## Al2Se4Yb (Cccm)
r²SCAN+rVV10 results
magnetic moment: 0.0 μB per atom